* La5SbP4 (Immm): r²SCAN density 5.309 g/cm³, mean distance to the nearest neighbour 3.033 Å, lattice constant a 4.345 Å, lattice constant b 6.196 Å, lattice constant c 21.85 Å, mean distance from the La site to its 6 nearest neighbours 3.088 Å